Computed values

Task: estimate the DFT-r2SCAN result for an O atom (bonded to 2 In and 2 Zn; 2.81 Å from the defect) at an O vacancy (charge 0; the missing O was bonded to 2 In and 2 Zn; nearest metals Zn at 1.4 Å, Zn at 1.5 Å, In at 2.4 Å, In at 2.6 Å and Zn at 3.6 Å) in amorphous indium gallium zinc oxide with an atomic ratio of In:Ga:Zn = 3:1:1 (remark: such values missed their lab check; a learned potential made the glass).
Answer: electric quadrupole coupling constant C_Q of the O-17 nucleus -2.93 MHz and EFG asymmetry parameter η 0.82

Task: estimate the LAK on r²SCAN geometries result for an O atom (bonded to 2 In, 1 Ga and 1 Zn; 2.96 Å from the defect) at an O vacancy holding one H (charge +1; as H on metal; the missing O was bonded to 2 In and 1 Ga; nearest metals Ga at 2.0 Å, In at 2.3 Å, In at 2.7 Å, Zn at 3.7 Å and Ga at 3.8 Å) in amorphous indium gallium zinc oxide with an atomic ratio of In:Ga:Zn = 10:1:1 (remark: such values missed their lab check; a learned potential made the glass).
Answer: electric quadrupole coupling constant C_Q of the O-17 nucleus 1.25 MHz

Task: estimate the LAK on r²SCAN geometries result for an O atom (bonded to 1 In and 2 Ga; 2.96 Å from the defect) at an O vacancy with two H 3.9 and 4.1 Å away (charge 0; as two H on metals; the missing O was bonded to 3 Ga; the metals nearest to the vacant site are Ga at 2.1 Å, Ga at 2.1 Å, Ga at 2.8 Å, Ga at 2.9 Å and Ga at 2.9 Å) in amorphous In-Ga oxide (In:Ga = 1:5) (remark: such values missed their lab check; a learned potential made the glass; includes a lasting rearrangement of the glass).
Answer: electric quadrupole coupling constant C_Q of the O-17 nucleus 3.87 MHz

Task: estimate the LAK on r²SCAN geometries result for an O atom (bonded to 2 In and 2 Zn at 1.95 to 2.39 Å) in indium zinc oxide (amorphous, 1 In per 2 Zn) (melt-quench model no. 6, without defects) (remark: such values missed their lab check; a learned potential made the glass).
Answer: electric quadrupole coupling constant C_Q of the O-17 nucleus 2.42 MHz

Task: estimate the LAK on r²SCAN geometries result for an O atom (bonded to 3 In and 1 Zn at 1.96 to 2.37 Å) in amorphous indium gallium zinc oxide with an atomic ratio of In:Ga:Zn = 2:1:3 (melt-quench model no. 6, without defects) (remark: such values missed their lab check; a learned potential made the glass).
Answer: electric quadrupole coupling constant C_Q of the O-17 nucleus 2.55 MHz

Task: estimate the LAK on r²SCAN geometries result for an O atom (bonded to 1 In and 2 Ga; 1.97 Å from the defect) at interstitial H (charge +1; as a hydroxyl; nearest metals Zn at 2.5 Å, Zn at 2.5 Å, Ga at 2.5 Å, In at 2.7 Å and In at 3.2 Å) in amorphous indium gallium zinc oxide with an atomic ratio of In:Ga:Zn = 2:1:2 (remark: such values missed their lab check; a learned potential made the glass).
Answer: electric quadrupole coupling constant C_Q of the O-17 nucleus 3.23 MHz

Q: What does r²SCAN with semicore states give for an O atom (bonded to 3 Ga at 1.80 to 1.91 Å) in gallium zinc oxide (amorphous, 5 Ga per 1 Zn) (melt-quench model no. 7, without defects) (remark: such values missed their lab check; a learned potential made the glass)?
A: The electric quadrupole coupling constant C_Q of the O-17 nucleus is 4.87 MHz.

Q: What does DFT-r2SCAN give for an O atom (bonded to 3 Ga; 3.39 Å from the defect) at an O vacancy holding two H (charge 0; as two H on metals; the missing O was bonded to 2 Ga and 1 Zn; nearest metals Ga at 1.8 Å, Ga at 2.4 Å, Zn at 2.6 Å, Ga at 3.0 Å and Ga at 3.6 Å) in amorphous In-Ga-Zn oxide (In:Ga:Zn = 1:4:1) (remark: such values missed their lab check; a learned potential made the glass; includes a lasting rearrangement of the glass)?
A: The electric quadrupole coupling constant C_Q of the O-17 nucleus is 5.79 MHz and the EFG asymmetry parameter η is 0.29.